DFT results

When the Si_N defect (next to 3 Al and 1 Sc) in ScAlN2 in R3m, #160 (1 out of 14) is calculated with r²SCAN, the net spin moment of the cell is 1 μB and the largest spin moment on one atom is 0.219 μB.

We ran RPBE on vanadium at the W position in WMoO6 in P4cc, #103 (1 out of 4) (remark: doubtful: the moment doesn't fit the electron count, so bands are partly filled on this k-mesh) and found that its net spin moment of the cell is 0.636 μB and its largest spin moment on one atom is 0.107 μB.

We ran SCAN on the O_N defect (site 2 of 2) in β-Si3N4 (1 out of 16) (remark: doubtful: the moment doesn't fit the electron count, so bands are partly filled on this k-mesh) and found that its net spin moment of the cell is 0.545 μB and its largest spin moment on one atom is 0.030 μB.

When the Bi_Ti defect in SrTiO3 in Pm, #6 (1 out of 6) is calculated with GGA-PBEsol, the net spin moment of the cell is 0.984 μB and the largest spin moment on one atom is 0.136 μB.

We ran revPBE on the neutral Si_Cr defect in a sheet of CrSiTe3 (30-site supercell) (remark: doubtful: the moment doesn't fit the electron count, so bands are partly filled on this k-mesh) and found that its net spin moment of the cell is 14.38 μB and its largest spin moment on one atom is 2.886 μB.

We ran r²SCAN on the neutral V_N defect in AlN in F-43m, #216 (54-site supercell) and found that its net spin moment of the cell is 1 μB and its largest spin moment on one atom is 0.016 μB.

We ran DFT-LDA on the neutral F_i defect in PbFCl in Pmmn, #59 (-2% biaxial strain in the (100) plane, 24-atom supercell) and found that its net spin moment of the cell is 1 μB and its largest spin moment on one atom is 0.288 μB.

We ran GGA-PBEsol on the Sb_Si defect in Al2GeSiO7 in Cm, #8 (1 out of 4) and found that its net spin moment of the cell is 1 μB and its largest spin moment on one atom is 0.162 μB.

When the Ga_C defect in LiC in Immm, #71 (1 out of 16) is calculated with r²SCAN, the net spin moment of the cell is 1 μB and the largest spin moment on one atom is 0.301 μB.

When the neutral V_Ga defect (site 2 of 3) in InGaP2 in P3m1, #156 (36-site supercell) is calculated with GGA-PBE (remark: doubtful: the moment doesn't fit the electron count, so bands are partly filled on this k-mesh), the net spin moment of the cell is 1.222 μB and the largest spin moment on one atom is 0.182 μB.

When the Ba_La defect in LaYO3 in P-3m1, #164 (1 out of 6) is calculated with GGA-PBE, the net spin moment of the cell is 1 μB and the largest spin moment on one atom is 0.097 μB.

We ran HSE03 on N substituting for O (site 2 of 4) in CdZn2O3 in R3 (4.17% N) (remark: doubtful: the k-mesh, or the interpolation on it, may be too coarse) and found that its net spin moment of the cell is 1 μB and its largest spin moment on one atom is 0.393 μB.

When the Fe_Mo defect (site 1 of 4) in Mo4S7Te in Pm, #6 (doped with 25% iron) is calculated with PBE+D3(BJ) (remark: doubtful: the moment doesn't fit the electron count, so bands are partly filled on this k-mesh), the net spin moment of the cell is 1.187 μB and the largest spin moment on one atom is 1.053 μB.

When the Pb_Ga defect (next to 3 As and 1 P) in CuPt-ordered Ga2PAs in R3m, #160 (1 out of 14) is calculated with vdW-DF2 (remark: doubtful), the net spin moment of the cell is 0.000 μB and the largest spin moment on one atom is 0.000 μB.

We ran revPBE on the P_O defect (site 1 of 8) in SiO2 in P1, #1 (1 out of 16) and found that its net spin moment of the cell is 1 μB and its largest spin moment on one atom is 0.314 μB.

When the Mn_Fe defect in epsilon-FeSi (doped with 25% manganese) is calculated with GGA-PBEsol, the net spin moment of the cell is 1 μB and the largest spin moment on one atom is 0.576 μB.